First-principles data

1. quartz (SiO₂) in P3₂21, phosphorus at the silicon position (PSi), μ_tot(q = 0) = 1 μB, μ_tot(q = -1) = 0 μB, q = -1 in a metastable atomic configuration: HISS (remark: one charge is never the lowest (negative U)) mass-weighted displacement ΔQ between the charge states (0/-1) 2.65 amu^½ Å, largest displacement of an atom between the charge states (0/-1) 0.25 Å
2. monoclinic HfO₂ in P2₁/c, lanthanum at the hafnium position (LaHf), total magnetic moment 2 μB for q = +1 and 1 μB for q = 0: HSE06 (remark: the same atoms are lower as another defect) mass-weighted displacement ΔQ between the charge states (+1/0) 2.97 amu^½ Å, largest displacement of an atom between the charge states (+1/0) 0.35 Å
3. interstitial O near the interface of amorphous Al2O3 on amorphous InGa3Zn2O8, 2.9 Å into the amorphous Al2O3 from interface 2, bonded to 4 Al at charge +2, bonded to 3 Al at charge -2: HSE06 (remark: one site in one model; the glass itself may hold the carrier; this method missed its lab check; includes rebonding) mass-weighted displacement ΔQ between the charge states (0/-2) 15.0 amu^½ Å
4. β-Si3N4 in P63/m, Ge on Si's site, net spin 0 μB at charge 0 and 1 μB at charge -1: HISS (remark: one charge is never the lowest (negative U)) mass-weighted displacement ΔQ between the charge states (0/-1) 2.55 amu^½ Å, largest displacement of an atom between the charge states (0/-1) 0.24 Å
5. diamond cubic Si, vacancy–oxygen complex (v_Si–Oᵢ), total magnetic moment 1 μB for q = +1 and 0 μB for q = 0: HISS mass-weighted displacement ΔQ between the charge states (+1/0) 5.41 amu^½ Å, largest displacement of an atom between the charge states (+1/0) 0.68 Å
6. diamond-cubic Ge in Fd-3m, substitutional manganese impurity (MnGe), total magnetic moment 4 μB for q = -1 and 5 μB for q = -2: HSE06 mass-weighted displacement ΔQ between the charge states (-1/-2) 2.10 amu^½ Å, largest displacement of an atom between the charge states (-1/-2) 0.07 Å
7. interstitial H atom near the interface of an Al₂O₃ layer on Si(001), 1.5 Å into the amorphous Al2O3 from interface 2, the lower (001) face of Si against Al2O3, bonded to 1 O at charge +1, bonded to 1 Si at charge -1: HSE06 (remark: one site in one model; its depth differs with its charge; this method missed its lab check; includes rebonding) mass-weighted displacement ΔQ between the charge states (+1/-1) 8.6 amu^½ Å
8. wurtzite GaN, rhodium interstitial (Rhᵢ), total magnetic moment 0 μB for q = +3 and 1 μB for q = +2: HISS mass-weighted displacement ΔQ between the charge states (+3/+2) 2.10 amu^½ Å, largest displacement of an atom between the charge states (+3/+2) 0.18 Å
9. 4H-SiC, molybdenum at the silicon position (MoSi), at a cubic (k) Si lattice site, total spin moment 0 μB in the +2 charge state and 1 μB in the +1 charge state: HSE06 mass-weighted displacement ΔQ between the charge states (+2/+1) 0.60 amu^½ Å, largest displacement of an atom between the charge states (+2/+1) 0.05 Å
10. interstitial-type O defect near the boundary of non-crystalline HfO₂ on non-crystalline InGaZnO₄, on the a-InGaZnO₄ side, 1.4 Å from interface 1, bonds: 1 O at charge +2, 1 Ga and 3 Zn at charge -2: HSE06 (remark: one site in one model; includes a wider rearrangement of the stack; the defect moves or rebonds away from this site; not converged with the cell's size; this method missed its lab check; includes rebonding) mass-weighted displacement ΔQ between the charge states (+2/0) 36.0 amu^½ Å
11. hexagonal La₂O₃ in P-3m1, hydrogen interstitial (Hᵢ), μ_tot(q = 0) = 1 μB, μ_tot(q = -1) = 0 μB, q = 0 in a metastable atomic configuration: HSE06 (remark: one charge is never the lowest (negative U)) mass-weighted displacement ΔQ between the charge states (0/-1) 3.40 amu^½ Å, largest displacement of an atom between the charge states (0/-1) 0.09 Å
12. wurtzite ZnO, missing oxygen atom (VO), total magnetic moment 0 μB for q = +2 and 1 μB for q = +1: HSE06 (remark: one charge is never the lowest (negative U)) mass-weighted displacement ΔQ between the charge states (+2/+1) 6.24 amu^½ Å, largest displacement of an atom between the charge states (+2/+1) 0.38 Å
13. bixbyite In2O3 in Ia-3, vacancy of O, net spin 0 μB at charge +2 and 1 μB at charge +1: DD-r2SCAN mass-weighted displacement ΔQ between the charge states (+2/+1) 2.65 amu^½ Å, largest displacement of an atom between the charge states (+2/+1) 0.13 Å
14. monoclinic ZrO₂ in P2₁/c, missing zirconium atom (VZr), total magnetic moment 1 μB for q = -3 and 0 μB for q = -4: HISS (remark: one charge is never the lowest (negative U)) mass-weighted displacement ΔQ between the charge states (-3/-4) 2.89 amu^½ Å, largest displacement of an atom between the charge states (-3/-4) 0.28 Å
15. corundum (Al₂O₃), antimony at the aluminum position (SbAl), total magnetic moment 0 μB for q = 0 and 1 μB for q = -1: HISS mass-weighted displacement ΔQ between the charge states (0/-1) 4.32 amu^½ Å, largest displacement of an atom between the charge states (0/-1) 0.36 Å
16. cubic BAs, missing boron atom (VB), total magnetic moment 3 μB for q = 0 and 2 μB for q = -1: HISS (remark: the spin is unsure) mass-weighted displacement ΔQ between the charge states (0/-1) 1.46 amu^½ Å, largest displacement of an atom between the charge states (0/-1) 0.10 Å
17. InGaZnO4 in P2/m, vacancy of Ga next to a vacancy of O, with its cations ordered, on the O site with 2 Ga + 2 Zn neighbours at a mean 1.99 Å, net spin 1 μB at charge +2 and 2 μB at charge +1, in a metastable form at charge +2: HSE06 (remark: may be a broken-symmetry spin state; one charge is never the lowest (negative U)) mass-weighted displacement ΔQ between the charge states (+2/+1) 2.98 amu^½ Å, largest displacement of an atom between the charge states (+2/+1) 0.15 Å
18. monoclinic HfZrO₄ in Pc, tungsten at the hafnium position (WHf), total magnetic moment 2 μB for q = -2 and 1 μB for q = -3: HISS (remark: one charge is never the lowest (negative U)) mass-weighted displacement ΔQ between the charge states (-2/-3) 7.98 amu^½ Å, largest displacement of an atom between the charge states (-2/-3) 0.47 Å
19. monoclinic Ga₂O₃, mercury at the gallium position (HgGa), Ga site, CN = 6 (O), d_avg = 2.00 Å, M = 2 μB (q = +1), 1 μB (q = 0): DD-r2SCAN mass-weighted displacement ΔQ between the charge states (+1/0) 2.06 amu^½ Å, largest displacement of an atom between the charge states (+1/0) 0.19 Å
20. zincblende SiGe, hydrogen interstitial (Hᵢ), ordered compound, not a random alloy, M_tot(q = 0) = 1 μB, M_tot(q = -1) = 0 μB: DD-r2SCAN (remark: one charge is never the lowest (negative U)) mass-weighted displacement ΔQ between the charge states (0/-1) 1.70 amu^½ Å, largest displacement of an atom between the charge states (0/-1) 0.15 Å
21. oxygen vacancy near the interface of (1-100)-oriented GaN with SiO₂, site in the amorphous SiO₂ film, 3.5 Å off interface 2, CN = 2 (Si): HSE06 (remark: one site in one model; a metastable level; this method missed its lab check; includes rebonding) mass-weighted displacement ΔQ between the charge states (+1/0) 10.5 amu^½ Å
22. O vacancy near the SiO₂/Si(001) interface (model 3), site in the amorphous SiO₂ film, 2.7 Å off interface 1, CN = 2 (Si): HSE06 (remark: one site in one model; one charge is only metastable; not converged with the cell's size; this method missed its lab check; includes rebonding) mass-weighted displacement ΔQ between the charge states (+2/0) 14.1 amu^½ Å
23. w-AlN, tin at the aluminum position (SnAl), total magnetic moment 0 μB for q = +1 and 1 μB for q = 0: r²SCAN (remark: one charge is never the lowest (negative U)) mass-weighted displacement ΔQ between the charge states (+1/0) 2.29 amu^½ Å, largest displacement of an atom between the charge states (+1/0) 0.18 Å
24. O interstitial near the SiO₂/Si₃N₄ interface, within amorphous Si₃N₄, 0.5 Å off interface 1, attached to 2 Si in charge state q = +1, to 2 Si in charge state q = -2: HSE06 (remark: one site in one model; the defect moves or rebonds away from this site; its depth differs with its charge; this method missed its lab check; includes rebonding) mass-weighted displacement ΔQ between the charge states (0/-1) 20.6 amu^½ Å
25. an O vacancy near the interface of HfO2/SiO2 on Si(110), 0.9 Å into the amorphous HfO2 from interface 2, the first interface of SiO2 with HfO2, at a site bonded to 3 Hf: HSE06 (remark: one site in one model; a metastable level; a lower structure may be missing; this method missed its lab check; includes rebonding) mass-weighted displacement ΔQ between the charge states (+2/+1) 24.3 amu^½ Å